Simulation summary

[r2SCAN shifted to the HSE06 gap] Rb3Ca(PO4)2 in C2/m: refractive index n for 589 nm light polarised at 47° to the c axis = 1.01, refractive index along the b axis at 589 nm = 1.60, index of refraction at 589 nm along a principal axis tilted 42° from a = 1.68
[r²SCAN] Ba₂Au₆InGe in C2/m, no. 12: perceptual lightness L* = 81, a* (CIELAB colour) = 1, CIELAB b* = 2, CIELAB chroma C* = 2